Computed values

Within PBEsol, the (100) surface of CaAlSiN3 (space group P21) (4.9 Å film) is found to have an ionization potential of 3.4 eV.
monoclinic Ta2S3(110) (space group P21/m) (5.7-Å-thick slab) was studied in HSE06 (remark: doubtful: this k-mesh is coarse for a metal), where its ionization potential equals 4.6 eV.
Within vdW-DF-C09, Te substituting for I in a sheet of Ca2MnI6 (1 in 24) (remark: doubtful) is found to have an ionization potential of 5.8 eV.
The (001) surface of Li2O (space group P42/mnm) (18.4 Å film) was studied in optB88-vdW, where its ionization potential equals 5.3 eV.